a-GaZnO (Ga:Zn = 1:1), Ga atom (bonded to 5 O; to 4 O without the defect; 3.79 Å from the defect) at interstitial H (charge -1; as H on metal; nearest metals Ga at 1.5 Å, Zn at 2.1 Å, Ga at 2.7 Å, Zn at 2.9 Å and Ga at 3.1 Å) | r²SCAN (remark: not checked against measurements; a learned potential made the glass; usually not the lowest form at this charge; without the cell's charged background, about 0.2 eV higher per unit of positive charge; with the core hole its sign may differ) | initial-state contribution to the Ga 1s binding energy shift from the average over Ga atoms in the defect-free film: -0.11 eV | Ga 1s binding energy shift in the initial-state approximation, relative to the same atom without the defect: -0.11 eV
polar Pca2₁ ZrO2 containing Gd on 12.5% of cation sites together with compensating O-site vacancies on 3.12% of O sites, coherent with the (111) plane of the polar phase at +2% biaxial strain, in its own most stable orientation, one SQS supercell (Zr28Gd4O62) | r²SCAN+rVV10 (remark: the best-oriented polar phase is strongly distorted) | average AIM (Bader) charge of Gd: 2.22 e | average AIM (Bader) charge of Zr: 2.68 e | average AIM (Bader) charge of O: -1.35 e